Formula & Space group & Method & Result \\
\hline
Cs2NaLaI6 (cesium sodium lanthanum iodide) & Fm-3m & r2SCAN+rVV10 & volume 47 Å3/atom \\
TaCoB (tantalum cobalt boride) & P-62m & PBE & formation energy -0.6 eV/atom \\
Ga2ZrO4 (gallium zirconium oxide) & P2/m & r2SCAN & volume 14 Å3/atom \\
cesium tetrachloroaluminate (CsAlCl4) & I4/mcm & r2SCAN+rVV10 & ρ_calc 2.49 g/cm³; decomposition energy ΔEd (compound minus competing phases) 55 meV atom⁻¹; crystal binding energy relative to isolated atoms 3.72 eV/atom \\
Co2Ni2B (cobalt nickel boride) & Ibam & r2SCAN & largest atom-resolved magnetic moment 1.68 μ_B; magnetisation μ0M 0.98 T; unsigned degree of spin polarisation at EF 45 %; ferromagnetic stabilization energy relative to the lowest competing magnetic order 12.8 meV per magnetic atom \\
FeCo2Rh intermetallic & Fm-3m & r2SCAN & volume 12 Å3/atom \\
NaBa2Ta3O10 & I-4m2 & r2SCAN & ρ_calc 6.98 g/cm³; decomposition energy ΔEd (compound minus competing phases) 36 meV atom⁻¹; crystal binding energy relative to isolated atoms 6.73 eV/atom \\
Li2MnTe2 & P-42m & r2SCAN & formation energy -0.9 eV/atom \\